Computed values

DFT-PBEsol run on CaAgCu (P4/nmm), on the lattice of CaMgCu finished: calculated band gap = 0.00 eV
DFT-HSE06 run on tetragonal ordered CdS0.25Se0.75 (#115) finished: calculated band gap = 1.62 eV